Calculated properties

A neutral Se vacancy (site 2 of 2) in Ga6Te3Se2S (space group Cm) (36-atom cell, from the pure elements) was studied in rVV10, where its formation energy equals 2.72 eV.
Within GGA-PBEsol, a neutral missing Mo atom in Ta<sub>2</sub>MoN<sub>3</sub> (space group P-62m) (36-atom supercell, elemental reference states) is found to have a formation energy of 0.58 eV.
A neutral missing Pt atom (10-fold site) in LaPt<sub>4</sub>Zn<sub>6</sub> (space group P-6m2) (33-atom supercell, elemental reference states) was studied in N12 (remark: doubtful: it includes the strain energy of another functional's geometry), where its formation energy equals 2.07 eV.
A neutral Mg-on-Cd antisite in CsMg<sub>3</sub>CdAs<sub>3</sub> (space group Pmm2) (32-atom supercell, elemental reference states) was studied in HSE (remark: doubtful: it includes the strain energy of another functional's geometry), where its formation energy equals -0.83 eV.
Within HSE, the neutral C self-interstitial in Nb<sub>4</sub>AuZnC<sub>2</sub> (space group P-6m2) (32-atom supercell, elemental reference states) (remark: doubtful: it includes the strain energy of another functional's geometry) is found to have a formation energy of 1.29 eV.
The neutral As self-interstitial in InAl<sub>7</sub>P<sub>4</sub>As<sub>4</sub> (space group Pm) (32-atom supercell, elemental reference states) was studied in HSE (remark: doubtful: it includes the strain energy of another functional's geometry), where its formation energy equals 3.53 eV.
A neutral Cu vacancy in Pt2Cu2Al (space group R-3m) (35-atom cell, from the pure elements) was studied in rev-vdW-DF2 (remark: doubtful: it includes the strain energy of another functional's geometry), where its formation energy equals 1.11 eV.
Within HSE, the neutral Au self-interstitial in Ca<sub>2</sub>Au<sub>3</sub>Zn<sub>6</sub> (space group P31m) (33-atom supercell, elemental reference states) (remark: doubtful: it includes the strain energy of another functional's geometry) is found to have a formation energy of 0.20 eV.